3C-silicon carbide, Pt replacing Si (Pt_{Si}), 3C polytype, charge -1, spin 3/2, about Td symmetry, nucleus: C with 4 Si at 1.87 to 1.90 Å, 4.77 Å from the atom with the most spin, mean of 12 alike | DD-PBE0 on HSE06 geometries | isotropic HFCC for ¹³C 7.49 MHz | dipolar part of the ¹³C hyperfine interaction, (A∥ − A_iso)/2 0.88 MHz | Voronoi spin population of the atom 0.025 electrons
amorphous Ga-Zn oxide (Ga:Zn = 1:1), O atom (bonded to 2 Ga and 2 Zn; 3.30 Å from the defect) at an O vacancy holding one H (charge -1; as H on metal; the missing O was bonded to 1 Ga and 2 Zn; nearest metals Ga at 1.7 Å, Zn at 2.0 Å, Zn at 2.3 Å, Zn at 2.8 Å and Ga at 3.6 Å) | HSE06 on r2SCAN geometries (remark: such values missed their lab check; a learned potential made the glass; it may ionize in a larger cell; metals trap two of the electrons) | nuclear quadrupole coupling constant C_Q of ¹⁷O -1.75 MHz
fluorinated α-Al2O3(0001), with 15.3 F per nm², ligand transfer F* + In(CH3)3 → CH3* + InF(CH3)2, which hands CH3 to a top Al atom (originally bonded to 3 O and 3 F), 1.37 nm² cell | transition-state theory on ωB97M-V//r2SCAN+rVV10 (remark: r2SCAN+rVV10 missed its lab check on barriers; the products lie above the transition state) | log10 of the surface reaction rate constant in s⁻¹ at 150 °C, from the adsorbed state -3.8 | log10 of the surface reaction rate constant in s⁻¹ at 250 °C, from the adsorbed state -0.7 | log10 of the surface reaction rate constant in s⁻¹ at 350 °C, from the adsorbed state 1.4
PtAl₂ (platinum dialuminide) (Fm-3m, #225), fluorite-type, (001)[110] shear at a fixed pressure of 8 GPa, other stresses relaxed, stresses and strains counted from the 8 GPa hydrostatic state | r2SCAN (remark: past the first instability in r2SCAN) | strain enthalpy at 30.5% shear strain 173.2 meV/atom | strain enthalpy at 31.5% shear strain 182.3 meV/atom | strain enthalpy at 32.4% shear strain 190.3 meV/atom
tetragonal STO, Rh replacing Ti (Rh_{Ti}), charge +1, spin 1, about C1 symmetry, nucleus: Sr with 12 O at 2.66 to 2.86 Å, 3.38 Å from the atom with the most spin | DD-PBE0 on HSE06 geometries (remark: some of the distortion may be the host's own) | nuclear quadrupole coupling constant of ⁸⁷Sr 6.55 MHz | Voronoi spin population of the atom 0.002 electrons
V_Ga–H complex near the a-HfO₂/a-InGaZnO₄ interface, within non-crystalline InGaZnO₄, 1.0 Å from interface no. 1 | HISS (remark: one site in one model; includes a wider rearrangement of the stack; an unsure charge correction; a broken-symmetry spin state; not checked against measurements) | Eb(H) at constant q = +4 (vs. free H atom, Eb > 0 means bound) 5.00 eV | energy required to remove the H atom to a free atom, with the Fermi level at the VBM of amorphous InGaZnO₄ 5.00 eV | energy released on binding a free H atom, with the Fermi level at mid-gap of amorphous InGaZnO₄ 5.00 eV
otherwise clean 2×2 reconstruction of the InP(111)A face, reaction C2H5* → H* + C2H4(g) (β-hydride elimination; the group's β H atom goes to a surface P atom that is bonded to its site) at two bonded surface atoms (In-C2H5 and bare P), lateral cell area of 1.80 nm² | transition-state theory on RPBE//r2SCAN+rVV10 (remark: not checked against measurements) | log10 of the rate constant in s⁻¹ at 400 °C 3.4 | log10 of the rate constant in s⁻¹ at 550 °C 5.1 | log10 of the rate constant in s⁻¹ at 700 °C 6.3
AuAl₂ (purple gold) (Fm-3m, #225), vanadium replacing Al, chemical-potential range limited by precipitation of the pure elements or by vacancies forming spontaneously, without other compounds as competing phases | RPBE on r2SCAN geometries (remark: not checked against measurements) | dissolution energy of V from bulk V (Au-rich) 0.83 eV | dissolution energy of V from bulk V (Al-rich) 1.46 eV